crystal	space group	system	method	remark	ΔE$_f$ [eV]
monoclinic Ge$_5$Si	Cm	neutral Si-on-Ge antisite (site 3 of 5), under +1.5% of biaxial strain in the (11-20) plane ({110} on the underlying cubic axes), 24-atom cell, Ge-rich	revTPSS	doubtful: it includes the strain energy of another functional's geometry	-0.09
TiTaNbC3	Cm	neutral Nb vacancy, under +0.75% of biaxial strain in the (10-10) plane, 24-atom cell, from the pure elements	DFT-PBE	doubtful: it includes the strain energy of another functional's geometry	5.34
ZrTiNbN3	Imm2	neutral Ti-on-Zr antisite, 30-atom cell, from the pure elements	DFT-r2SCAN	-	-0.05
hexagonal CrVS$_4$	P-6m2	neutral Cr-on-vanadium antisite, 24-atom cell, from the pure elements	PBE+D3(BJ)	-	0.50
D019 ZrNi$_3$	P6$_3$/mmc	neutral Ni vacancy, 24-atom cell, Ni-rich	DFT-PBEsol	-	1.74
sulfohalite (Na$_6$S$_2$O$_8$FCl)	-	neutral Cl-on-S antisite, 36-atom cell, from the pure elements	PBE+D3	doubtful: it includes the strain energy of another functional's geometry	9.26
CuPt-type In$_{0.5}$Ga$_{0.5}$As	-	neutral In-on-Ga antisite, 28-atom cell, from the pure elements	DFT-PBEsol	-	0.14
cubic Pt$_3$In$_7$	Im-3m	neutral Pt self-interstitial, 40-atom cell, In-rich	MS2	doubtful: it includes the strain energy of another functional's geometry	2.41
rhombohedral InP$_3$	R-3m	neutral In vacancy, 32-atom cell, In-rich	PET-OMat-S (machine-learned potential)	-	2.23
rhombohedral GeSb$_2$Te$_4$	R-3m	neutral Ge vacancy, 28-atom cell, from the pure elements	r²SCAN+SOC	doubtful: it includes the strain energy of another functional's geometry	0.27
hexagonal Ta$_6$AlSiC$_4$	P-6m2	neutral Ta vacancy (site 3 of 3), 48-atom cell, from the pure elements	DFT-PBEsol	-	4.57
monoclinic Cu$_2$Cd$_3$Sn$_3$O$_8$	C2	neutral O vacancy (next to 1 Cu and 1 Sn), 32-atom cell, from the pure elements	DFT-PBEsol	-	2.97
trigonal ordered AlP$_{0.5}$As$_{0.5}$	P3m1	neutral As self-interstitial, 36-atom cell, from the pure elements	DFT (LDA)	doubtful: it includes the strain energy of another functional's geometry	2.78
tetragonal HfNiSi	I-4m2	neutral Ni self-interstitial, under -0.75% of biaxial strain in the (001) plane (on the ordered crystal's own axes), 24-atom cell, from the pure elements	PBE+rVV10L	doubtful: it includes the strain energy of another functional's geometry	0.48
trigonal MgZnSSe	P3m1	neutral Se-on-S antisite (site 3 of 3), 48-atom cell, from the pure elements	vdW-DF-cx	doubtful: it includes the strain energy of another functional's geometry	0.48
β-Ge3N4	P63/m	neutral N vacancy (site 2 of 2), 28-atom cell, N-rich	DFT (LDA)	doubtful: it includes the strain energy of another functional's geometry	3.64
tetragonal In$_2$GaAlSb$_4$	P-4m2	neutral Ga-on-Sb antisite (next to 2 Ga and 2 In), 32-atom cell, from the pure elements	DFT-PBE	doubtful	0.91
trigonal HfSTe	P3m1	neutral Te-on-S antisite (site 3 of 4), 36-atom cell, from the pure elements	MACE-MPA-0 (machine-learned potential)	doubtful: it includes the strain energy of another functional's geometry	1.40
monoclinic CsLiH$_4$SO$_5$	Cm	neutral O vacancy (site 3 of 4), 24-atom cell, from the pure elements	DFT-PBE	-	3.51
γ-MgH2	Pbcn	neutral Mg vacancy, 24-atom cell, H-rich	DFT-r2SCAN	-	2.14
Be4HfTi3Si4	P2/m	neutral Ti vacancy (site 3 of 3), 24-atom cell, from the pure elements	DFT-PBEsol	-	3.66
trigonal TiSn$_2$Se$_6$	P-3m1	neutral Sn-on-Ti antisite, 36-atom cell, from the pure elements	MACE-MPA-0 (machine-learned potential)	doubtful: it includes the strain energy of another functional's geometry	2.24
monoclinic CaZnF$_4$	C2/c	neutral Zn vacancy, 24-atom cell, from the pure elements	PET-OMat-S+D3(BJ) (machine-learned potential)	-	8.50
rhombohedral Al$_2$CTe	R3m	neutral H at an interstitial site, 28-atom cell, from the pure elements	PBE+D3(BJ)	-	-0.09
ThTiB4	Cmmm	neutral Ti vacancy, 24-atom cell, from the pure elements	PET-MAD-S 1.6 (machine-learned potential)	-	3.35
trigonal Hf$_2$CN	P-3m1	neutral C-on-N antisite, 36-atom cell, from the pure elements	RPBE	doubtful: it includes the strain energy of another functional's geometry	1.99
rhombohedral MgInAlO$_4$	R3m	neutral Al-on-In antisite, 28-atom cell, from the pure elements	SevenNet-0 (machine-learned potential)	-	-2.73
orthorhombic ordered MgSe$_{0.5}$Te$_{0.5}$	Pmn2$_1$	neutral Mg vacancy (next to 1 Se and 3 Te), 32-atom cell, from the pure elements	DFT-PBEsol	-	3.88
GeS2	P42/nmc	neutral Ge vacancy, 24-atom cell, S-rich	MACE-MPA-0+D3(BJ) (machine-learned potential)	-	1.38
hexagonal Li$_3$Sb	-	neutral Sb self-interstitial, 24-atom cell, Sb-rich	WC	doubtful: it includes the strain energy of another functional's geometry	0.75
monoclinic CsGeBr$_2$I	Pm	neutral Br self-interstitial, 30-atom cell, from the pure elements	PET-OMat-S+D3(BJ) (machine-learned potential)	-	-0.74
CrSe2	P63/mmc	neutral B interstitial, under +1% of biaxial strain in the (0001) plane, 24-atom cell, Se-rich	rev-vdW-DF2	-	1.80